DFT results

DFT-LDA predicts that YScTa2O8 in P2 (+1.5% biaxial strain in the (001) plane) has a hole effective mass m_h* harmonically averaged over directions of 2.646 mₑ, a strain energy per atom of 3.573 meV per atom and an average in-plane normal stress (+ tensile, − compressive) of 3.253 GPa.

DFT (PBEsol) predicts that Na2Cu2SeTe in P4mm, tetragonal has a hole effective mass m_h* harmonically averaged over directions of 0.175 mₑ.

DFT (PBE) predicts that HfNF in F-43m, cubic (remark: doubtful) has a hole effective mass m_h* harmonically averaged over directions of 1.335 mₑ.

DFT (r2SCAN) predicts that CsRbClI in P4mm (-1.2% biaxial strain in the (001) plane) (remark: doubtful) has a hole effective mass m_h* harmonically averaged over directions of 1.251 mₑ.

GLLB-SC gives a 2D sheet of WMoSe4 (on the lattice of WMoS4) a hole effective mass m_h* harmonically averaged over directions of 0.637 mₑ.

DFT-LDA gives ilmenite-type zinc metastannate a hole effective mass m_h* harmonically averaged over directions of 2.715 mₑ.

DFT (PBE) gives Ge5SiN8 in F-43m, cubic a hole effective mass m_h* harmonically averaged over directions of 0.702 mₑ, an isotropic shear modulus μ (Hill approximation) of 171.9 GPa, a Hill Young's modulus E_H of 412.0 GPa, an elastic constant C11 of 378.3 GPa and an elastic constant C12 of 152.7 GPa.

DFT (PBEsol) predicts that MgTiO3 in C2/m (+1% biaxial strain in the (001) plane) has a hole effective mass m_h* harmonically averaged over directions of 2.313 mₑ, a strain energy per atom of 1.721 meV per atom and an average in-plane normal stress (+ tensile, − compressive) of 2.744 GPa.

PW91 predicts that AlNbO4 (aluminum niobate) in P2/c, monoclinic (remark: doubtful) has a hole effective mass m_h* harmonically averaged over directions of 2.285 mₑ.

r²SCAN+rVV10 predicts that BaSnS2 in P2_1/c, monoclinic (+1% uniaxial strain along [010]) has a hole effective mass m_h* harmonically averaged over directions of 0.487 mₑ, a strain energy per atom of 0.421 meV per atom and a uniaxial normal stress (compression negative) of 0.459 GPa.

DFT (PBE) predicts that SnZn5S6 in P3m1, trigonal has a hole effective mass m_h* harmonically averaged over directions of 0.560 mₑ.

RPBE predicts that KBiF4 in Cmmm, orthorhombic (remark: doubtful) has a hole effective mass m_h* harmonically averaged over directions of 3.106 mₑ.

DFT (PBEsol) gives Ag2PbP2O7 (silver lead pyrophosphate) in P-1, triclinic (-3% uniaxial strain along [100], other dimensions held) (remark: doubtful) a hole effective mass m_h* harmonically averaged over directions of 7.180 mₑ.

PBE+D3(BJ) gives CdHgZnTe3 in P3m1 a hole effective mass m_h* harmonically averaged over directions of 0.083 mₑ.

DFT (PBE) gives In2AlP2As in I-4m2, tetragonal a hole effective mass m_h* harmonically averaged over directions of 0.147 mₑ, an isotropic shear modulus μ (Hill approximation) of 32.68 GPa, a Hill Young's modulus E_H of 83.67 GPa, an elastic constant C11 of 115.3 GPa and an elastic constant C12 of 27.75 GPa.

vdW-DF-cx predicts that Sr2HfPbO6 in P4/mmm, tetragonal has a hole effective mass m_h* harmonically averaged over directions of 0.664 mₑ.

DFT (PBEsol) gives BaSrHfTiO6 in Pmmm, orthorhombic (+1.5% uniaxial strain along [001]) (remark: doubtful) a hole effective mass m_h* harmonically averaged over directions of 1.241 mₑ.

DFT-LDA gives ZnN2H4Se in P2_1, monoclinic (on the lattice of ZnN2H4Te) (remark: doubtful) a hole effective mass m_h* harmonically averaged over directions of 0.527 mₑ.

DFT (r2SCAN) gives rock-salt lithium chloride in Fm-3m, cubic (+1.5% biaxial strain in the (110) plane) (remark: doubtful) a hole effective mass m_h* harmonically averaged over directions of 1.171 mₑ.

DFT (r2SCAN) gives LaLuTaNbO8 in P2, monoclinic (+2% biaxial strain in the (010) plane) a hole effective mass m_h* harmonically averaged over directions of 1.946 mₑ, a strain energy per atom of 9.302 meV per atom and an average in-plane normal stress (+ tensile, − compressive) of 5.997 GPa.

DFT (PBEsol) predicts that AlGe2TaO6 in Fm-3m, cubic (at 5 GPa) has a hole effective mass m_h* harmonically averaged over directions of 0.404 mₑ.

AM05 predicts that LaAsS3 in P2_1/m, monoclinic has a hole effective mass m_h* harmonically averaged over directions of 0.681 mₑ.

LAK gives Mg3Zn3S5Se in P3m1, trigonal (-0.75% uniaxial strain along [11-20]) a hole effective mass m_h* harmonically averaged over directions of 0.547 mₑ.

DFT (PBE) predicts that chalcopyrite zinc silicon arsenide has a hole effective mass m_h* harmonically averaged over directions of 0.153 mₑ.